Calculated properties

* monoclinic ordered GeS$_{0.5}$Te$_{0.5}$ (Pm), neutral Ge$_{\mathrm{i}}$, 32 atoms per supercell, pure elements as reference: vdW-DF-cx (remark: doubtful: it includes the strain energy of another functional's geometry) defect formation enthalpy ΔH$_{f}$ 1.20 eV